Boltzmann equation in r²SCAN+U predicts that Bi3Ni2MnO3(PO4)3 (P-1, #2) (temperature: 300) has a mean relative phonon linewidth at room temperature (r2SCAN+U) of 2.2 %.

DFT (r2SCAN) predicts that CsNaBi (I4/mmm, #139) has a mean atomic volume of 44.4 Å3/atom.

Boltzmann equation in r²SCAN+U gives NiGe(BO3)2 (R-3, #148) (temperature: 300) (remark: without scattering by spins) a mean phonon thermal conductivity κph at room temperature calculated using r2SCAN with a Hubbard U correction of 21.1 W/mK, a lattice thermal conductivity along the least conductive direction at room temperature (BTE, r2SCAN+U) of 17.05 W/mK and a r2SCAN+U Boltzmann-transport phonon thermal conductivity anisotropy factor (highest/lowest direction) at room temperature of 1.36.

PBEsol, with the gap widened to HSE06's predicts that CuBe2BS4 (I-42m, #121) (carriers: electrons) has an ion-clamped dielectric constant (Eg increased to the HSE06 value) of 5.9 and a static permittivity εs (HSE06-corrected band gap) of 7.6.